Calculated properties

| Formula | Symmetry | System | Method | Remark | Result |
|---|---|---|---|---|---|
| zinc blende GaN co-doped with 16.7% Zn and 16.7% Zr on the cation sites | - | zero pressure, one Ga$_{32}$Zn$_8$Zr$_8$N$_{48}$ SQS | r2SCAN+rVV10 | the same calculation in HSE06 missed its lab check | calculated band gap (counting any defect levels) 2.00 eV |
| gas-phase fragmentation of the rearranged IrOBr$_4$⁺ cation to O⁺ and neutral IrBr$_4$ | - | - | ωB97M-V//ωB97X-D3(BJ) | not checked against measurements; a ground state's spin is unsure | dissociation energy at 0 K 7.50 eV |
| non-crystalline InGaZnO$_4$ formed by cooling at 3 kelvin per picosecond | - | O atom (bonded to 2 In and 2 Ga; 2.91 Å from the defect) at an O vacancy holding one H (charge +1; as H on metal; the missing O was bonded to 3 In; nearest metals In at 2.1 Å, In at 2.1 Å, In at 2.2 Å, Zn at 2.9 Å and Ga at 3.4 Å) | HSE06 on r2SCAN geometries | such values missed their lab check; a learned potential made the glass | quadrupole coupling C_Q of ¹⁷O -3.67 MHz |
| bare copper(111) | - | reaction Hf(NMe2)4 → C8H23HfN4* + H* (by C-H scission; Hf(NMe2)4 = tetrakis(dimethylamido)hafnium) at a full inhibitor layer of pyrrole (bound by pyrrole → C4H4N* + ½ H2; 4.0 per nm²), less one molecule per cell,, surface cell area 1.48 nm² | r2SCAN+rVV10 | not checked against measurements | transition-state energy (relative to the separated reactants) -0.38 eV; activation barrier (from the adsorbed state) 0.95 eV; reaction energy (from the separated reactants to the adsorbed products) -0.67 eV |
| intermediate species in the vapor-phase ligand exchange of Ga(CH$_3$)$_3$ with AlI$_3$ producing Ga(CH$_3$)$_2$I and Al(CH$_3$)I$_2$ | - | S = 0, new bonds formed and old bonds not yet broken | ωB97X-D3(BJ) | - | Al-C distance (bond that the reaction forms) 2.04 Å; Al-C Mayer bond order (bond that the reaction forms) 0.83 |
| Nb(110) with a terrace Cl density of 4.9 per nm² | - | etch step *NbCl2 + *Cl → NbCl3(g) (the Nb is an adatom, and takes Cl from the terrace), 1.23 nm² supercell | transition-state theory on r2SCAN+rVV10 | not checked against measurements; the products lie above the transition state; the saddle may be that of another motion | log10 of the rate constant of crossing the barrier in s⁻¹ (25 °C) 3.2; log10 of the rate constant of crossing the barrier in s⁻¹ (250 °C) 7.3; log10 of the rate constant of crossing the barrier in s⁻¹ (600 °C) 9.5 |
| reaction RuCp2* → Ru(Cp)* + (Cp)* on Al-terminated RuAl(100) | - | - | rev-vdW-DF2 | the saddle is mainly another motion than the bond's breaking | Ru-C distance in the transition state (breaking bond) 2.24 Å; magnitude of the transition state's imaginary frequency (rigid slab) 53 cm-1; net Bader charge on the adsorbate in the transition state -1.64 e; zero-point correction to the forward barrier -0.18 eV |
| H-covered Si(001)-2×1 | - | band of the twist of GeH2 bonded to two Si (mixed with the wag of GeH2 bonded to two Si; one mode per cell) at the reacting site before the step H* + H* → H2(g) (with both atoms from the first of two neighbouring top atoms that aren't dimerised (SiH-H and GeH-H); each site atom also has an outer H), 2.4 nm² cell | DFT-PBEsol | not checked against measurements; rough, from few k-points | infrared intensity (per cell, summed over both in-plane directions) 230 km/mol |
| reaction Si$_2$H$_5$(g) + e⁻ → SiH$_2$⁻(g) + SiH$_3$⁺(g) + e⁻ | - | - | r2SCAN-D4//ωB97X-D3(BJ) | not checked against measurements | thermochemical threshold energy at 0 K 9.61 eV |
| amorphous SiO2 with 4.1 OH per nm² | - | tetrakis(dimethylamido)hafnium adsorbed on a full inhibitor layer of 1,3-dimethylimidazol-2-ylidene (bound by IMe + H* → C5H9N2*; 0.7 per nm²), 1.45 nm² cell | rev-vdW-DF2//r2SCAN+rVV10 | not checked against measurements; includes a rearrangement of the surface; one patch of a glass that a learned potential made; the slab has a lower form | molecular adsorption energy (negative if bound) -1.14 eV |
| atomic Br adsorbed on Ir(111), with a quarter layer of O in fcc hollows (2×2) | - | surface coverage 0.98 /nm² | r2SCAN+rVV10 | - | shortest bond from adsorbate Br to surface Ir 2.43 Å |
| monoclinic HfO$_2$(001) slab supported on non-crystalline SiO$_2$ | - | Hf atom (bonded to 6 O at 1.95 to 2.27 Å; 2.3 Å from the defect's centre; 1.4 Å into the monoclinic HfO2 from the interface) at an O vacancy (charge +2; 1.5 Å into the monoclinic HfO2 from the interface) in a stack | hybrid DFT (HSE06) | one small model of the interface | intrinsic-atomic-orbital (IAO) charge of Hf (ground state) 1.62 e |
| 4H-SiC | P6$_3$mc, no. 186 | Mn$_\text{Si}$ center, 4H polytype, charge 0, spin 3/2, on the hexagonal site of Si, about C3v symmetry, nucleus: C with 4 Si at 1.88 to 1.89 Å, 4.77 Å from the atom with the most spin, mean of 3 alike | hybrid DFT (HSE06) | may be spin-contaminated | isotropic ¹³C hyperfine coupling a 1.84 MHz; axial ¹³C hyperfine coupling b (A∥ = a + 2b) 0.20 MHz; net spin on the atom (in its Voronoi cell) 0.001 electrons; net s spin on the atom (in its PAW sphere) 0.001 electrons |
| Si$_{36}$F$_8$O$_{68}$ model of FSG (SiOF) containing 7 atom % F | - | one NO molecule | transition-state theory on rev-vdW-DF2 on r2SCAN+rVV10 geometries | not checked against measurements; the glass is a bond-switching model; the search can miss sites where the gas takes an electron or reacts; uncertain by an order of magnitude or more; a real film may be far more permeable; in some cells a lower path may be missing | log10 of the permeability in mol/(m s Pa) (dilute gas, 25 °C, median over 5 cells) -23.2; log10 of the permeability in mol/(m s Pa) (dilute gas, 200 °C, median over 5 cells) -20.2; log10 of the permeability in mol/(m s Pa) (dilute gas, 400 °C, median over 5 cells) -18.6; log10 of the permeability in mol/(m s Pa) (dilute gas, 900 °C, median over 5 cells) -16.9 |
| gaseous VBr2 | - | - | PBE0-D3(BJ) | - | energy of the broken-symmetry doublet relative to the quartet 79.9 kJ/mol |
| Si$_{0.5}$Ge$_{0.5}$(100)-(2×1) with one H per dimer atom, at an adsorbed HF amount of 0.8 nm⁻² | - | 1.23 nm² supercell | r2SCAN+rVV10 | a rebuilt layer, which a real surface needn't reach; one random arrangement of the alloy | mean Bader charge before the modification (surface Si bonded to 1 F of the added atoms) 0.76 e; mean Bader charge after the modification (surface Si bonded to 1 F of the added atoms) 1.49 e; mean length of the intact back bonds to Si before the modification (surface Si bonded to 1 F of the added atoms) 2.356 Å; mean length of the intact back bonds to Si after the modification (surface Si bonded to 1 F of the added atoms) 2.351 Å |
| butanal adsorbed on hydroxylated monoclinic ZrO2(-111), with 4.5 bridging OH per nm² | - | non-dissociative adsorption, θ = 0.75 nm⁻² | r2SCAN+rVV10 | a bond of the surface opens | deformation energy of the surface 1.63 eV; deformation energy of the adsorbate 1.64 eV; interaction energy of the deformed adsorbate and surface -4.67 eV; nonlocal dispersion term of the adsorption energy -0.30 eV |
| PO_ads → O_ads + P_ads on Mo$_3$Si(110), Si-terminated | - | - | rev-vdW-DF2 | this method missed its lab check; the saddle has no imaginary mode on a rigid slab | activation barrier from the adsorbed reactant 0.18 eV |
| Mo(110) with adsorbed SiCH3 | - | - | RPBE//rev-vdW-DF2 | the same calculation in rev-vdW-DF2 missed its lab check | formation energy (against CH4(g), SiH4(g) and H2(g)) -0.90 eV |
| single gas-phase pair of neutral B and Cd atoms | - | lowest electronic state found, head-on collision, vs. center-of-mass energy | scalar-relativistic r2SCAN | not checked against measurements | distance of closest approach (at 1000 eV) 0.3918 Å; distance of closest approach (at 3000 eV) 0.2491 Å |
| a-InGaO (In:Ga = 1:5) | - | O atom (bonded to 2 In and 2 Ga; 3.83 Å from the defect) at interstitial H (charge +1; as a hydroxyl; nearest metals Ga at 2.3 Å, Ga at 2.4 Å, Ga at 2.5 Å, In at 3.1 Å and In at 3.2 Å) | DFT (r2SCAN) | such values missed their lab check; a learned potential made the glass | quadrupole coupling C_Q of ¹⁷O -2.71 MHz; field-gradient asymmetry η 0.54 |
| AlN(10-10) surface terminated by one NH$_2$ per top-layer Al and one H per top-layer N | - | reaction N-H* + Hf(NEtMe)4 → N-Hf(NEtMe)3* + HNEtMe (first ligand exchange), 0.93 nm² supercell | r2SCAN+rVV10 | crowded by its periodic images | Bader charge of the reacting H atom at the transition state 0.45 e; Bader charge of the reacting Hf atom at the transition state 2.46 e |
| Pt5ZnP | P4/mmm | r2SCAN structure | LAK | - | ballistic conductance per area (across the (001) plane) 0.486 ×10¹⁵ S/m²; ballistic conductance per area (across the (100) plane) 0.494 ×10¹⁵ S/m²; ballistic conductance per area (across the (110) plane) 0.496 ×10¹⁵ S/m²; ballistic conductance per area (across the (101) plane) 0.503 ×10¹⁵ S/m²; ballistic conductance per area (across the (111) plane) 0.504 ×10¹⁵ S/m² |
| Ta$_2$O$_5$ in non-crystalline form | - | reaction Ta-O + HF → Ta-F + H-O of one molecule with one Ta-O bond, for one 1.9 Å Ta–O linkage taken as typical, its attacked Ta starting with 6 bonds to O and its outgoing O with 3 to Ta at 125° and 140° to the linkage, once the molecule has reacted | r2SCAN+rVV10 | a learned potential made the glass; the molecule splits at another bond first; the attacked bond doesn't fully break | Bader charge of the attacked Ta 3.00 e; Bader charge of the leaving O -1.31 e; Bader charge of the molecule's F -0.71 e; Bader charge of the transferred H 0.68 e |